DFT results

formula, symmetry, theory, mean Hf-site bond distance (CN = 10) [Å]
W2HfSi6, C2/m, DFT-PBE, 2.760
Hf2GeSi3, C2, DFT-PBEsol, 2.806